First-principles data

formula; symmetry; system; method; remark; magnetic moment per atom [μB per atom]
CeSbTe; #129; (100) surface plane, 8.6-Å-thick slab; r²SCAN; doubtful: the cell isn't fully relaxed; 0.33
hexagonal gadox; #164; (11-20) surface plane, 3.8-Å-thick slab; HSE03; -; 2.80